DFT results

r²SCAN+rVV10 gives NbAs(101)/GaSb(110) (remark: this method failed a lab check: work of separation) an interfacial work of separation of 1.63 J m-2.
r²SCAN+rVV10 predicts that F-43m CdTe(110) on Cmcm InI(010) has an interfacial work of separation of 0.230 J m-2, a minimum interfacial distance of 2.95 Å and an interface dipole barrier of 0.476 eV.
r²SCAN+rVV10 gives Mg₃Sb₂(0001)/La₂O₂S(0001), coincidence cell 2 an interfacial work of separation of 0.858 J m-2, a minimum interfacial distance of 1.98 Å and an interface dipole barrier of 0.886 eV.
r²SCAN+rVV10 predicts that MgF₂(110)/SrY₂O₄(100) has an interfacial work of separation of 0.492 J m-2, a minimum interfacial distance of 1.95 Å and an interface dipole barrier of 1.24 eV.
r²SCAN+rVV10 predicts that MgS(100)/tetragonal PbTiO₃(100) has an interfacial work of separation of 0.694 J m-2, a minimum interfacial distance of 2.09 Å and an interface dipole barrier of 0.476 eV.
r²SCAN+rVV10 gives monoclinic Ga₂O₃(100)/AuI(001) an interfacial work of separation of 0.297 J m-2, a minimum interfacial distance of 3.32 Å and an interface dipole barrier of 0.0942 eV.
r²SCAN+rVV10 predicts that P-3m1 CaMg2N2(10-11) on R-3m CdCN2(01-12) has an interfacial work of separation of 1.05 J m-2, a minimum interfacial distance of 2.16 Å and an interface dipole barrier of -1.09 eV.
r²SCAN+rVV10 predicts that body-centered cubic W(110)/Pd₁₆S₇(110) has an interfacial work of separation of 4.28 J m-2, a minimum interfacial distance of 2.47 Å and a contact potential of 0.182 eV.